r²SCAN on HSE06 geometries gives Fe on La's site in hexagonal La2O3 (space group P-3m1) (charge +1, spin 3, about Cs symmetry, nucleus: La with 7 O at 2.32 to 2.73 Å, 3.38 Å from the atom with the most spin, mean of 2 alike) (remark: hardly checked against measurements for such a metal; the isotropic part lacks core polarization) a ¹³⁹La isotropic hyperfine coupling constant of 4.81 MHz and a b(¹³⁹La) (A∥ = a_iso + 2b) of 0.79 MHz. HSE06 predicts that the La-W pair (La_Hf–W_Hf) in monoclinic hafnium dioxide (charge -2, spin 3/2, about C1 symmetry, nucleus: La with 7 O at 2.24 to 2.48 Å, part of the defect, 3.83 Å from the atom with the most spin) (remark: hardly checked against measurements for such a metal; the isotropic part lacks core polarization) has a ¹³⁹La isotropic hyperfine coupling constant of 3.46 MHz and a b(¹³⁹La) (A∥ = a_iso + 2b) of -0.40 MHz. HSE06 gives La on Al's site next to a vacancy of O in α-Al2O3 (space group R-3c) (charge -1, spin 1/2, about C1 symmetry, nucleus: La with 9 O at 2.21 to 3.03 Å, part of the defect and with the most spin) (remark: hardly checked against measurements for such a metal; the orbital term is left out, and may be large; the isotropic part lacks core polarization) a ¹³⁹La isotropic hyperfine coupling constant of -12.9 MHz and a b(¹³⁹La) (A∥ = a_iso + 2b) of 27.2 MHz. HSE06 predicts that the Ga-La pair (Ga_Zr–La_Zr) in monoclinic zirconium oxide (charge -1, spin 1/2, about C1 symmetry, nucleus: La with 7 O at 2.24 to 2.52 Å, part of the defect, 4.44 Å from the atom with the most spin) (remark: this charge is never the stable one; the isotropic part lacks core polarization) has a ¹³⁹La isotropic hyperfine coupling constant of 86.1 MHz and a b(¹³⁹La) (A∥ = a_iso + 2b) of 21.0 MHz. HSE06 predicts that the Al-La pair (Al_Hf–La_Zr) in hafnium zirconate (space group Pc, no. 7) (polar orthorhombic phase, Hf and Zr in alternate (001) planes, charge -1, spin 1/2, about C1 symmetry, nucleus: La with 8 O at 2.32 to 2.75 Å, part of the defect, 2.5 Å from the atom with the most spin) (remark: this charge is never the stable one; the isotropic part lacks core polarization) has a ¹³⁹La isotropic hyperfine coupling constant of 41.6 MHz and a b(¹³⁹La) (A∥ = a_iso + 2b) of 18.0 MHz.